{"formula": "TiHf2S6", "sg": "P-3m1, #164", "xc": "PBE+D3(BJ)", "theoretical electronic band gap [eV]": 0.3}
{"formula": "K3Sb", "sg": "P6_3/mmc, #194", "xc": "DFT-PBEsol", "remark": "doubtful", "directionally averaged hole effective mass (harmonic mean) [m0]": 1.332}
{"formula": "PdPt5Ge3", "sg": "Amm2", "case": "+5.4% shear strain between [100] and [001]", "xc": "revPBE", "DOS near EF (about ±0.2 eV) [states/eV per atom]": 0.215}
{"formula": "MnWO4", "sg": "Cmmm, #65", "case": "spin-paired calculation", "xc": "revPBE", "DOS near EF (about ±0.4 eV) [states/eV per atom]": 0.773}